Formula	System	Theory	Remark	+5/+4 CTL referenced to the VBM of amorphous InGaZnO$_{4}$ [eV]
O vacancy–NH complex near the amorphous SiO$_{2}$/amorphous InGaZnO$_{4}$ interface (model 2)	within non-crystalline InGaZnO$_{4}$, 1.3 Å from interface no. 2	r²SCAN	one site in one model; one charge is only metastable; the glass itself may hold the carrier; the passivant doesn't stay bonded at the defect; the defect moves or rebonds away from this site; includes a wider rearrangement of the stack; an unsure charge correction; the same calculation in HSE06 missed its lab check	2.38